First-principles data

We ran r²SCAN on clinopyroxene zinc metasilicate (C2/c) and found that its C44 is 67.9 GPa, its C55 is 50.9 GPa, its C66 is 48.7 GPa, its C15 is 31.4 GPa, its C25 is 26.1 GPa and its C35 is 21.9 GPa.
We ran r²SCAN+rVV10 on (C4H8N10)Cl2·2H2O (P-1) and found that its C44 is 10.0 GPa, its C55 is 13.2 GPa, its C66 is 16.7 GPa, its C14 is -0.7 GPa, its C15 is -1.7 GPa and its C16 is 6.8 GPa.
When Hg3Te2Br2 (I213) is calculated with r²SCAN+rVV10, the C11 is 26.4 GPa, the C12 is 20.8 GPa and the C44 is 9.9 GPa.
When Mg2MnB6 (Pbam) is calculated with r²SCAN, the C11 is 497 GPa, the C12 is 84.6 GPa, the C13 is 40.6 GPa, the C22 is 482 GPa, the C23 is 34.9 GPa and the C33 is 337 GPa.